Calculated properties

adsorbate-free Pt (111) facet, surface Pt atom (bonded to 9 Pt, and to In of the adsorbate; level with the adsorbate-free surface's top heavy atom; one of 3 alike) beside reacted InMe3 (split into CH3In (on Pt) and 2 × CH3 (on Pt)), adsorbate coverage of 0.94 per nm² by PBEsol ΔSCF on r2SCAN+rVV10 geometries (remark: its lab check passed, but had no case like this; other products may be lower) -> Pt 4f7/2 binding energy (referenced to the Fermi level, calibrated to one measured line) 70.97 eV, Pt 4f7/2 BE shift from the substrate signal -0.09 eV